Simulation summary

Sn2SSe3 (R-3m), sheet, 1 layer
functional: HSEsol
calculated energy gap: 1.46 eV

YScSi (I4/mmm), (100) surface, 8.3 Å film
functional: rMS-RPBEl
remark: doubtful: it includes the strain energy of another functional's geometry
surface energy γ: 1.27 J/m²

Ti2Nb4Co7 (R3m), Ta_Ti defect (15-fold site), 1 in every 8 substituted
functional: DFT-r2SCAN
remark: doubtful: two programs disagree under PBEsol
net spin magnetic moment per cell: 36.26 μB

ordered CrSeCl0.5I0.5 (Pmm2), nanosheet, 2 monolayers
functional: r²SCAN+rVV10
remark: doubtful
ionization potential: 6.44 eV

(001)-oriented Ta8Nb3 surface (C2/m), 10.9 Å thick film
functional: PET-OMat-S (machine-learned potential)
surface energy γ: 2.57 J/m²

Mo3Pd2N (P4132), (001) surface, 5.1 Å film
functional: DFT-r2SCAN
surface energy γ: 2.78 J/m²

RhCo8S8 (I4/mmm), Zn_Co defect, 1 in every 16 substituted
functional: DFT-r2SCAN
density of states within about 0.4 eV of the Fermi energy: 0.452 states/eV per atom

Ca2AlGeP (P2_1/m), neutral V_Ge defect, 30 atoms per supercell
functional: DFT-PBEsol
remark: doubtful: it relaxed to a cell whose proportions differ from the given one's by over 8%
calculated largest eigenvalue gap in the neighborhood of the Fermi level: 0.285 eV
calculated energy separation between the highest filled and lowest empty states: 0.139 eV

MgPtGa3 (I4mm), (100) surface, 3.8 Å film
functional: MS-B86bl
remark: doubtful: it includes the strain energy of another functional's geometry
surface energy γ: 0.91 J/m²

Ge3Si8C (P3m1), As_Si defect (site 5 of 8), 1 in every 32 substituted
functional: DFT (LDA)
remark: doubtful: it includes the strain energy of another functional's geometry
substitutional energy: 0.07 eV

cubic Cs2NaAlF6 (Fm-3m), (110) surface, 9.1 Å film
functional: DFT-PBEsol
electron affinity χ: 1.76 eV

CuZn2Al, (100) slab, thickness: approx. 9 Å, indexing: ordered cell, substitution: Au for outermost Al
functional: PBEsol+D3(BJ)
electron work function: 4.81 eV

(100)-oriented SrNiGe2 surface (Cmmm), 8.3 Å thick film
functional: WC
calculated energy gap: 0.00 eV

(110)-oriented MnRhCoSi surface (F-43m), 6.1 Å thick film
functional: PBEsol+DMFT
largest local d moment surviving at long times in the paramagnet: 3.884 μB
maximum equal-time d-shell moment: 3.986 μB

LaAg2Sn2 (P4/nmm)
functional: PET-OMAD-S (machine-learned potential)
elastic stiffness constant C44: 12.01 GPa
Poisson's ratio (Voigt–Reuss–Hill average): 0.402

(110)-oriented W2MoGe3Si3 surface (I4mm), 9.2 Å thick film
functional: DFT-HSE06
calculated energy gap: 0.00 eV